{"formula": "(111) face of silicon with Cl at a coverage of 7.8 nm⁻² substituting for H in an original termination of one H per outermost atom", "case": "recoil ejection of Cl from the surface, outermost Cl atom with 1 Cl-Si bond to the surface, recoil along the outward surface normal, 1.15 nm² cell, 0 K", "xc": "HSE06 on r²SCAN geometries", "remark": "the same calculation in r2SCAN missed its lab check on differences between elements' cohesive energies", "neutral Cl removal energy at frozen geometry [eV]": 3.99}
{"formula": "rearranged form of amorphous SiO2 with OH", "case": "recoil ejection of O from the surface, outward normal impulse on the oxygen atom, bound to the surface via 2 silicon neighbors and recessed 1.59 Å from the highest atom, 1.45 nm² simulation cell at 0 K", "xc": "r²SCAN+rVV10 on r²SCAN geometries", "remark": "not checked against measurements; a learned potential made the glass", "neutral O removal energy at frozen geometry [eV]": 9.37}
{"formula": "Si0.5Ge0.5(100)(2×1) with one H at each end of every dimer, after taking up 1.6 × 10¹⁴ HCl/cm²", "case": "recoil ejection of GeH2 from the surface, kick along the outward normal to the group GeH2 as a whole, which has 1 Ge-Ge and 1 Ge-Si bonds to the surface and whose Ge lies 1.82 Å below the highest atom, 1.22 nm² cell at 0 K", "xc": "RPBE on r²SCAN geometries", "remark": "not checked against measurements", "single-point removal energy of neutral GeH2 with no geometry optimization [eV]": 3.52}
{"formula": "β-Si3N4(0001) with 6.0 Si-H and 6.0 NH per nm²", "case": "recoil ejection of H from the surface, outermost H atom with 1 H-Si bond to the surface, recoil along the outward surface normal, 1.50 nm² cell, 0 K", "xc": "PBEsol on r²SCAN geometries", "remark": "not checked against measurements", "neutral H removal energy at frozen geometry [eV]": 4.07}